Computed values

Q: What does HSE06 on r2SCAN geometries give for a Ga atom (neighbours O at 1.83, 1.84 and 1.96 Å; nearest metal Zn at 3.02 Å; 1.87 Å from the defect) with the most spin in its sphere at an O vacancy (charge +1; the missing O was bonded to 2 Ga and 1 Zn; nearest metals Ga at 1.9 Å, Zn at 1.9 Å, Ga at 2.5 Å, Zn at 3.0 Å and Ga at 3.4 Å) in amorphous Ga-Zn oxide (Ga:Zn = 1:1) (remark: not checked against measurements; a learned potential made the glass; this method's Ga and In couplings were 30 to 70% too small in two measured radicals; the isotropic part lacks core polarization; this form is never the stable one in HSE06)?
A: The isotropic hyperfine coupling a_iso of gallium-69 is 1778 MHz, the smallest-magnitude ⁶⁹Ga A-tensor principal value is 1708 MHz, the intermediate-magnitude principal value of the ⁶⁹Ga hyperfine tensor is 1712 MHz and the gallium-69 principal hyperfine parameter A of largest magnitude is 1915 MHz.

Task: estimate the LAK on r2SCAN geometries result for a Ga atom (neighbours O at 1.86, 1.92, 1.92, 2.04 and 2.13 Å; nearest metal Ga at 3.01 Å; 4.83 Å from the defect) at an O vacancy holding two H (charge +1; as H2; the missing O was bonded to 3 Ga; nearest metals Ga at 1.7 Å, Ga at 2.6 Å, Ga at 2.8 Å, Ga at 2.9 Å and Ga at 3.4 Å) in amorphous gallium zinc oxide with an atomic Ga:Zn ratio of 5:1 (remark: not checked against measurements; a learned potential made the glass; the isotropic part lacks core polarization; this form is never the stable one in HSE06).
Answer: isotropic hyperfine coupling a_iso of gallium-69 61.7 MHz, smallest-magnitude ⁶⁹Ga A-tensor principal value 59.5 MHz, intermediate-magnitude principal value of the ⁶⁹Ga hyperfine tensor 59.8 MHz and gallium-69 principal hyperfine parameter A of largest magnitude 65.9 MHz

Q: What does r²SCAN give for a Ga atom (neighbours O at 1.80, 1.82, 1.85 and 1.90 Å; nearest metal Ga at 3.00 Å; 3.07 Å from the defect) at interstitial H (charge 0; as unbonded H; nearest metals Ga at 2.2 Å, Ga at 2.9 Å, Ga at 3.0 Å, Ga at 3.1 Å and Ga at 3.1 Å) in amorphous indium gallium oxide with an atomic In:Ga ratio of 1:5 (remark: a learned potential made the glass; this method's Ga and In couplings were 30 to 70% too small in two measured radicals; the isotropic part lacks core polarization; this form is never the stable one in HSE06)?
A: The isotropic hyperfine coupling a_iso of gallium-69 is -14.1 MHz, the smallest-magnitude ⁶⁹Ga A-tensor principal value is -13.3 MHz, the intermediate-magnitude principal value of the ⁶⁹Ga hyperfine tensor is -14.3 MHz and the gallium-69 principal hyperfine parameter A of largest magnitude is -14.7 MHz.

Task: estimate the r²SCAN result for a Ga atom (neighbours O at 1.86, 1.86, 1.87 and 1.89 Å; nearest metal Zn at 3.01 Å; 2.33 Å from the defect) at an O vacancy (charge +1; the missing O was bonded to 2 Ga and 1 Zn; nearest metals Zn at 1.8 Å, Ga at 1.9 Å, Ga at 2.3 Å, Zn at 2.8 Å and Ga at 3.4 Å) in amorphous Ga-Zn oxide (Ga:Zn = 1:2) (remark: not checked against measurements; a learned potential made the glass; it may ionize in a larger cell; this method's Ga and In couplings were 30 to 70% too small in two measured radicals; the isotropic part lacks core polarization; this form is never the stable one in HSE06).
Answer: isotropic hyperfine coupling a_iso of gallium-69 72.9 MHz, smallest-magnitude ⁶⁹Ga A-tensor principal value 71.1 MHz, intermediate-magnitude principal value of the ⁶⁹Ga hyperfine tensor 71.6 MHz and gallium-69 principal hyperfine parameter A of largest magnitude 75.8 MHz

Q: What does LAK on r2SCAN geometries give for a Ga atom (neighbours O at 1.82, 1.84, 1.86 and 1.89 Å; nearest metal Ga at 3.07 Å; 4.44 Å from the defect) at an O vacancy (charge +1; the missing O was bonded to 1 In and 2 Ga; nearest metals Ga at 1.7 Å, In at 1.8 Å, Ga at 2.8 Å, Zn at 3.3 Å and Ga at 3.4 Å) in amorphous In-Ga-Zn oxide (In:Ga:Zn = 1:2:1) (remark: not checked against measurements; a learned potential made the glass; the isotropic part lacks core polarization; this form is never the stable one in HSE06)?
A: The isotropic hyperfine coupling a_iso of gallium-69 is 37.5 MHz, the smallest-magnitude ⁶⁹Ga A-tensor principal value is 35.5 MHz, the intermediate-magnitude principal value of the ⁶⁹Ga hyperfine tensor is 35.9 MHz and the gallium-69 principal hyperfine parameter A of largest magnitude is 41.0 MHz.

Task: estimate the HSE06 on r2SCAN geometries result for a Ga atom (neighbours O at 1.81, 1.91 and 1.96 Å; nearest metal Zn at 3.05 Å; 1.8 Å from the defect) with the most spin in its sphere at an O vacancy (charge +1; the missing O was bonded to 2 Ga and 1 Zn; nearest metals Ga at 1.8 Å, Zn at 2.0 Å, Ga at 2.6 Å, Ga at 3.0 Å and Zn at 3.5 Å) in amorphous InGaZnO4 (cooled at 3 K/ps) (remark: not checked against measurements; a learned potential made the glass; this method's Ga and In couplings were 30 to 70% too small in two measured radicals; the isotropic part lacks core polarization; this form is never the stable one in HSE06).
Answer: isotropic hyperfine coupling a_iso of gallium-69 2723 MHz, smallest-magnitude ⁶⁹Ga A-tensor principal value 2648 MHz, intermediate-magnitude principal value of the ⁶⁹Ga hyperfine tensor 2649 MHz and gallium-69 principal hyperfine parameter A of largest magnitude 2873 MHz

Task: estimate the r²SCAN result for a Ga atom (neighbours O at 1.85, 1.86, 1.86 and 2.00 Å; nearest metal In at 3.15 Å; 2.04 Å from the defect) at an O vacancy (charge +1; the missing O was bonded to 3 Ga; nearest metals Ga at 1.8 Å, Ga at 2.0 Å, Ga at 2.2 Å, Zn at 2.9 Å and Ga at 2.9 Å) in a-In–Ga–Zn–O with cation ratio In:Ga:Zn = 1:4:1 (remark: not checked against measurements; a learned potential made the glass; it may ionize in a larger cell; this method's Ga and In couplings were 30 to 70% too small in two measured radicals; the isotropic part lacks core polarization; this form is never the stable one in HSE06).
Answer: isotropic hyperfine coupling a_iso of gallium-69 166 MHz, smallest-magnitude ⁶⁹Ga A-tensor principal value 163 MHz, intermediate-magnitude principal value of the ⁶⁹Ga hyperfine tensor 163 MHz and gallium-69 principal hyperfine parameter A of largest magnitude 172 MHz

Task: estimate the LAK on r2SCAN geometries result for a Ga atom (neighbours O at 1.78, 1.87 and 1.89 Å; nearest metal Ga at 2.77 Å; 1.82 Å from the defect) with the most spin in its sphere at an O vacancy (charge +1; the missing O was bonded to 2 Ga and 2 Zn; nearest metals Ga at 1.8 Å, Ga at 2.0 Å, Zn at 2.5 Å, Zn at 2.5 Å and Zn at 2.8 Å) in amorphous gallium zinc oxide with an atomic Ga:Zn ratio of 2:1 (remark: not checked against measurements; a learned potential made the glass; the isotropic part lacks core polarization; this form is never the stable one in HSE06).
Answer: isotropic hyperfine coupling a_iso of gallium-69 1112 MHz, smallest-magnitude ⁶⁹Ga A-tensor principal value 1059 MHz, intermediate-magnitude principal value of the ⁶⁹Ga hyperfine tensor 1062 MHz and gallium-69 principal hyperfine parameter A of largest magnitude 1215 MHz

Q: What does r²SCAN give for a Ga atom (neighbours O at 1.82, 1.87 and 1.94 Å; nearest metal Zn at 2.88 Å; 1.89 Å from the defect) with the most spin in its sphere at an O vacancy (charge +1; the missing O was bonded to 1 In, 1 Ga and 1 Zn; nearest metals Ga at 1.9 Å, Zn at 2.3 Å, In at 2.6 Å, Zn at 3.0 Å and In at 3.5 Å) in a-In–Ga–Zn–O with cation ratio In:Ga:Zn = 4:2:3 (remark: not checked against measurements; a learned potential made the glass; it may ionize in a larger cell; this method's Ga and In couplings were 30 to 70% too small in two measured radicals; the isotropic part lacks core polarization; this form is never the stable one in HSE06)?
A: The isotropic hyperfine coupling a_iso of gallium-69 is 2804 MHz, the smallest-magnitude ⁶⁹Ga A-tensor principal value is 2726 MHz, the intermediate-magnitude principal value of the ⁶⁹Ga hyperfine tensor is 2727 MHz and the gallium-69 principal hyperfine parameter A of largest magnitude is 2958 MHz.

Task: estimate the r²SCAN result for a Ga atom (neighbours O at 1.82, 1.87 and 1.90 Å; H at 1.73 Å; nearest metal Ga at 2.59 Å; 1.63 Å from the defect) at an O vacancy holding one H (charge 0; as H on metal; the missing O was bonded to 2 Ga and 1 Zn; nearest metals Ga at 1.6 Å, Ga at 1.9 Å, Zn at 2.2 Å, Ga at 3.2 Å and Ga at 3.3 Å) in a-In–Ga–Zn–O with cation ratio In:Ga:Zn = 1:3:2 (remark: not checked against measurements; a learned potential made the glass; this method's Ga and In couplings were 30 to 70% too small in two measured radicals; the isotropic part lacks core polarization; this form is never the stable one in HSE06).
Answer: isotropic hyperfine coupling a_iso of gallium-69 140 MHz, smallest-magnitude ⁶⁹Ga A-tensor principal value 110 MHz, intermediate-magnitude principal value of the ⁶⁹Ga hyperfine tensor 113 MHz and gallium-69 principal hyperfine parameter A of largest magnitude 196 MHz

Task: estimate the r²SCAN result for a Ga atom (neighbours O at 1.83, 1.83 and 1.86 Å; nearest metal Ga at 3.09 Å; 1.72 Å from the defect) at an O vacancy (charge +1; the missing O was bonded to 1 In and 2 Ga; nearest metals Ga at 1.7 Å, In at 1.9 Å, Ga at 2.6 Å, Ga at 3.3 Å and In at 3.4 Å) in amorphous In-Ga oxide (In:Ga = 1:1) (remark: not checked against measurements; a learned potential made the glass; this method's Ga and In couplings were 30 to 70% too small in two measured radicals; the isotropic part lacks core polarization; this form is never the stable one in HSE06).
Answer: isotropic hyperfine coupling a_iso of gallium-69 801 MHz, smallest-magnitude ⁶⁹Ga A-tensor principal value 747 MHz, intermediate-magnitude principal value of the ⁶⁹Ga hyperfine tensor 749 MHz and gallium-69 principal hyperfine parameter A of largest magnitude 906 MHz

Task: estimate the HSE06 on r2SCAN geometries result for a Ga atom (neighbours O at 1.86, 1.88 and 1.89 Å; nearest metal Ga at 2.92 Å; 1.85 Å from the defect) with the most spin in its sphere at an O vacancy (charge +1; the missing O was bonded to 3 Ga; nearest metals Ga at 1.8 Å, Ga at 1.8 Å, Ga at 1.9 Å, Ga at 3.4 Å and Ga at 3.5 Å) in Ga₂O₃ in the amorphous phase (remark: not checked against measurements; a learned potential made the glass; this method's Ga and In couplings were 30 to 70% too small in two measured radicals; the isotropic part lacks core polarization; this form is never the stable one in HSE06).
Answer: isotropic hyperfine coupling a_iso of gallium-69 2562 MHz, smallest-magnitude ⁶⁹Ga A-tensor principal value 2485 MHz, intermediate-magnitude principal value of the ⁶⁹Ga hyperfine tensor 2486 MHz and gallium-69 principal hyperfine parameter A of largest magnitude 2716 MHz

Q: What does LAK on r2SCAN geometries give for a Ga atom (neighbours O at 1.82, 1.86 and 1.88 Å; nearest metal In at 3.25 Å; 2.13 Å from the defect) with the most spin in its sphere at an O vacancy (charge +1; the missing O was bonded to 1 In and 2 Ga; nearest metals Ga at 2.1 Å, Ga at 2.5 Å, In at 2.6 Å, In at 3.3 Å and Ga at 3.3 Å) in amorphous indium gallium oxide with an atomic In:Ga ratio of 2:1 (remark: not checked against measurements; a learned potential made the glass; it may ionize in a larger cell; the isotropic part lacks core polarization; this form is never the stable one in HSE06)?
A: The isotropic hyperfine coupling a_iso of gallium-69 is 2418 MHz, the smallest-magnitude ⁶⁹Ga A-tensor principal value is 2352 MHz, the intermediate-magnitude principal value of the ⁶⁹Ga hyperfine tensor is 2353 MHz and the gallium-69 principal hyperfine parameter A of largest magnitude is 2549 MHz.

Task: estimate the HSE06 on r2SCAN geometries result for a Ga atom (neighbours O at 1.84, 1.86 and 1.90 Å; nearest metal Zn at 2.68 Å; 3.86 Å from the defect) with the most spin in its sphere at an O vacancy holding one H (charge 0; as H on metal; the missing O was bonded to 1 Ga and 3 Zn; nearest metals Ga at 1.8 Å, Zn at 2.0 Å, Zn at 2.0 Å, Zn at 2.6 Å and In at 3.3 Å) in a-In–Ga–Zn–O with cation ratio In:Ga:Zn = 1:3:6 (remark: not checked against measurements; a learned potential made the glass; this method's Ga and In couplings were 30 to 70% too small in two measured radicals; the isotropic part lacks core polarization; this form is never the stable one in HSE06).
Answer: isotropic hyperfine coupling a_iso of gallium-69 2244 MHz, smallest-magnitude ⁶⁹Ga A-tensor principal value 2167 MHz, intermediate-magnitude principal value of the ⁶⁹Ga hyperfine tensor 2168 MHz and gallium-69 principal hyperfine parameter A of largest magnitude 2396 MHz

Task: estimate the LAK on r2SCAN geometries result for a Ga atom (neighbours O at 1.80, 1.83 and 1.87 Å; nearest metal Zn at 3.13 Å; 1.9 Å from the defect) with the most spin in its sphere at an O vacancy (charge +1; the missing O was bonded to 3 In and 1 Ga; nearest metals Ga at 1.9 Å, In at 2.3 Å, In at 2.5 Å, In at 2.8 Å and In at 3.5 Å) in a-In–Ga–Zn–O with cation ratio In:Ga:Zn = 10:1:1 (remark: not checked against measurements; a learned potential made the glass; the isotropic part lacks core polarization; this form is never the stable one in HSE06).
Answer: isotropic hyperfine coupling a_iso of gallium-69 1341 MHz, smallest-magnitude ⁶⁹Ga A-tensor principal value 1276 MHz, intermediate-magnitude principal value of the ⁶⁹Ga hyperfine tensor 1277 MHz and gallium-69 principal hyperfine parameter A of largest magnitude 1469 MHz

Q: What does LAK on r2SCAN geometries give for a Ga atom (neighbours O at 1.82, 1.86 and 1.95 Å; H at 1.58 Å; nearest metal Ga at 2.91 Å; 1.58 Å from the defect) at an O vacancy holding one H (charge 0; as H on metal; the missing O was bonded to 2 Ga; nearest metals Ga at 1.6 Å, Ga at 1.9 Å, Ga at 2.6 Å, In at 3.2 Å and Ga at 3.5 Å) in amorphous indium gallium oxide with an atomic In:Ga ratio of 1:2 (remark: not checked against measurements; a learned potential made the glass; it may ionize in a larger cell; the isotropic part lacks core polarization; this form is never the stable one in HSE06)?
A: The isotropic hyperfine coupling a_iso of gallium-69 is -204 MHz, the smallest-magnitude ⁶⁹Ga A-tensor principal value is -178 MHz, the intermediate-magnitude principal value of the ⁶⁹Ga hyperfine tensor is -215 MHz and the gallium-69 principal hyperfine parameter A of largest magnitude is -219 MHz.